DFT results

At the r2SCAN level, tetragonal La3Fe2O7 in #139 shows a ΔEf of -2.84 eV atom⁻¹.
According to TM, orthorhombic HfZr2N in #71 (remark: doubtful: it includes the strain energy of another functional's geometry) has a ΔEf of -1.00 eV atom⁻¹.
At the LDA level, orthorhombic Pt5IrGe3 in #38 (remark: doubtful: it includes the strain energy of another functional's geometry) shows a ΔEf of -0.28 eV atom⁻¹.
At the r2SCAN+D3(BJ) level, hexagonal TaNb2ReS8 in #187 shows a ΔEf of -1.06 eV atom⁻¹.
According to SevenNet-l3i5 (machine-learned potential), Sc3Ir2Ag3 in P-62m has a ΔEf of -0.62 eV atom⁻¹.
According to MS2, monoclinic Li2Ge2S3 in #12 has a ΔEf of -0.71 eV atom⁻¹.
According to SevenNet-l3i5 (machine-learned potential), trigonal LaCuSeSO8 in #156 has a ΔEf of -1.46 eV atom⁻¹.
At the r2SCAN level, Sr2Pt6Sn in C2/m shows a ΔEf of -0.71 eV atom⁻¹.
At the r2SCAN level, CsInSe in P4/nmm shows a ΔEf of -0.73 eV atom⁻¹.
At the PBEsol level, tetragonal HfZr4C4O in #139 shows a ΔEf of -1.31 eV atom⁻¹.
At the vdW-DF3-opt1 level, NbGaF3 in Pm-3m shows a ΔEf of -1.75 eV atom⁻¹.
According to r2SCAN+rVV10, orthorhombic Nb3CrN3 in #71 has a ΔEf of -1.02 eV atom⁻¹.